First-principles data

[r²SCANh] β-NaFeO2-type MgSiN2, antimony at the magnesium position, 12.5% Sb: calculated gap between filled and empty levels = 1.339 eV, net spin moment of the cell = 1 μB, largest spin moment on one atom = 0.212 μB
[r2SCAN] tetragonal MnFeAl2(100) slab in I-4m2, 7.2 Å film: magnetic moment = 1.42 μB per atom
[r²SCAN+D3(BJ)] trigonal Al3B3P4As2 in P3m1, neutral boron vacancy defect (next to 4 P), 48-atom cell (remark: doubtful): net spin moment of the cell = 0.997 μB
[r2SCAN] tetragonal Rb2MgCl2I2 in I4/mmm: hole mass (harmonic mean over directions) = 1.135 m_e
[r2SCAN] tetragonal VGeO4 in I41md (remark: doubtful: the cell and its end members may not have kept one structure): energy of mixing from GeO2 and VO2 in the P42/mnm structure = 2.725 meV/atom
[r2SCAN] Sr2Ag2PBi in P3m1, neutral Ag-on-Bi antisite, 24-atom cell, from the pure elements: formation energy = 1.76 eV
[PBEsol] SrCrF6 in R-3m, (11-20) surface, 3.6 Å film: largest spin moment on one atom = 1.590 μB
[MACE-MPA-0 (machine-learned potential)] orthorhombic Zr4Zn2ON in Amm2: volume = 15.8 Å³ per atom
[PBEsol] rhombohedral MgTi3O6(11-20) slab in R-3, 10.3 Å film: ionization energy = 4.07 eV
[r2SCAN] HfSiO4 in I41/amd, Sn substituting for Hf, 1 in 6: substitution energy = 7.12 eV
[HSE06] monoclinic LaCu6In6 in C2/m: density of states within about 0.4 eV of the Fermi level = 0.222 states/eV per atom
[PET-OMAD-S (machine-learned potential)] tetragonal TiNb(110) slab in I4/mmm, 11.4 Å film: surface energy = 1.97 J/m²
[MACE-MPA-0 (machine-learned potential)] tetragonal Sc4HfTiNb2Ge4 in I-42m: volume = 19.1 Å³ per atom
[r²SCAN+D3(BJ)] monoclinic Hf4S2Se5Te in Pm, bromine at the selenium position (site 5 of 5), 1 in 10: lattice constant a = 6.477 Å, lattice constant b = 3.731 Å, lattice constant c = 12.65 Å, mean distance from the doped site to its 3 nearest neighbours = 2.785 Å, change in volume per atom = -0.268 %
[r²SCAN+rVV10] orthorhombic Hf5ZrFeSn2 in Amm2: volume = 20.5 Å³ per atom
[WC] tetragonal ScCo2Sn in P4/mmm: magnetic moment = 0.22 μB per atom; vs experiment: ScCo2Sn (Fm-3m): saturation moment per atom = 0.255 μB (at 4.2 or 5 K)
[PBEsol] AgZn4 in C2/m, neutral Ag vacancy, 30-atom cell: density of states within about 0.4 eV of the Fermi level = 0.280 states/eV per atom
[PBEsol] hexagonal Ca5Ir3O12 in P-62m, tin at the iridium position, 1 in 6: density of states within about 0.4 eV of the Fermi level = 0.525 states/eV per atom
[PBEsol] tetragonal MgHf2Zr in P4mm: elastic Debye temperature = 253.1 K
[PBEsol] trigonal YF3 in P-3c1: calculated widest gap near the Fermi level = 7.679 eV, calculated gap between filled and empty levels = 7.679 eV
[PBEsol] Hf4Zr4CN7 in Cm, neutral Zr vacancy (site 2 of 4), 48-atom cell: density of states within about 0.4 eV of the Fermi level = 0.263 states/eV per atom
[r²SCAN+rVV10] tetragonal Y2NBi(100) slab in P4/nmm, 6.8 Å film: work function = 3.34 eV
[r²SCAN+SOC] Sc3GeS2 in P-3m1, (11-20) surface, 7.4 Å film: density of states within about 0.2 eV of the Fermi level = 0.477 states/eV per atom
[PBEsol] tetragonal Cs5AuBr4(100) slab in I4/mmm, 10.2 Å film: electron affinity = 1.70 eV